First-principles data

At the RPBE//r2SCAN+rVV10 level, the removal of one surface atom as TiBr4(g) on initially bare TiN(100), after adsorbing 11.2 Br per nm² (0.71 nm² cell) (remark: not checked against measurements; a rebuilt layer, which a real surface needn't reach; an upper bound) shows an E_removal (easiest site found, any ligands from the surface) of -1.21 eV. According to rev-vdW-DF2//r2SCAN+rVV10, the removal of one surface atom as Ni(g) on initially unpassivated nickel (111) surface with hydrogen adsorbed to an areal density of 28.9 atoms/nm² (surface area of 0.62 nm² per cell) (remark: not checked against measurements; an upper bound; its electronic state is in doubt) has an E_removal (easiest site found, any ligands from the surface) of 5.67 eV.